First-principles data

crystal & space group & theory & calculated electronic band gap [eV] \\
\hline
Ti2Nb10InSn3 & Pmmm & DFT-r2SCAN & 0.00 \\
Tl3AgF6 & C2/m & DFT-HSE06 & 3.51 \\
CdZrF6 & Fm-3m & GW (G0W0@r2SCAN) & 10.18 \\
Ca3In2Ge3O12 garnet & - & DFT-HSE06 & 4.60 \\
Ca2EuIrO6 & R-3 & DFT-HSE06 & 0.95 \\
C14H10Cl2N2O & P-1 & DFT-HSE06 & 3.78 \\
CaPuTiO6 & P-31c & DFT-HSE06 & 2.49 \\
Ag3VSe4 & Pmn21 & r2SCAN+rVV10 & 0.52 \\
NaPdPtO4 & Imma & DFT-r2SCAN & 0.79 \\
Sr2PdTiO6 & I4/m & DFT-HSE06 & 2.31 \\
Cs3MgZn2F9 & P-3m1 & DFT-HSE06 & 7.20 \\
Ni2Si(P2O7)2 & C2/c & DFT-HSE06 & 5.75 \\